With DD-PBE0 on HSE06 geometries, we obtain for a magnesium atom occupying an aluminum lattice site complexed with a boron atom occupying an aluminum lattice site in wurtzite aluminum nitride (P6$_3$mc, hexagonal) (charge +1, spin 1, about Cs symmetry, nucleus: N with 3 Al at 1.89 to 1.92 Å, with the most spin) an a$_{iso}$(¹⁴N) of 12.4 MHz, a dipolar hyperfine coupling T of ¹⁴N (A∥ = A$_{iso}$ + 2T) of 18.5 MHz, a C$_Q$(¹⁴N) of 5.71 MHz and a spin density integrated over the atom's Voronoi cell of 0.816 electrons.